DFT results

formula; case; method; remark; result
bare (-111) surface of monoclinic ZrO2; W atom (bonded to 6 F, and to O of the surface) of intact adsorbed WF6, coverage = 0.75/nm2; r2SCAN ΔSCF on r2SCAN+rVV10 geometries; "not checked against measurements; at best metastable, as a reacted form is lower; less sure for a transition metal in a compound"; ΔBE_initial(W 4f7/2) vs. W bonded to 6 F in WF6(g) -0.87 eV
bare α-Al2O3(0001); "W atom (in Cl2OW; bonded to O and 2 Cl, and to 2 O of the surface) of reacted WOCl4 (split into Cl2OW (on Al and O) and 2 × Cl (on Al)), coverage 0.73 per nm²"; r2SCAN ΔSCF on r2SCAN+rVV10 geometries; "not checked against measurements; other products may be lower; less sure for a transition metal in a compound"; initial-state term of the W 4f7/2 core-level binding-energy shift relative to W with one O and 4 Cl neighbours in gaseous WOCl4 -1.17 eV